We ran GGA-PBEsol on Nb3Mo2Rh (space group P4/mmm) and found that its C33 is 401.1 GPa, its C44 is 50.33 GPa, its directionally averaged bare plasma frequency is 4.412 eV, its Drude plasma frequency for light polarized in the basal plane is 4.693 eV, its bare c-axis plasma frequency ωp,c is 3.789 eV and its directionally averaged resistivity–mean free path product is 12.87 10⁻¹⁶ Ω m².
When CuNiP (space group P4/nmm) is calculated with GGA-PBEsol, the C33 is 318.7 GPa, the C44 is 7.47 GPa, the directionally averaged bare plasma frequency is 5.695 eV, the Drude plasma frequency for light polarized in the basal plane is 5.861 eV, the bare c-axis plasma frequency ωp,c is 5.347 eV and the directionally averaged resistivity–mean free path product is 7.644 10⁻¹⁶ Ω m².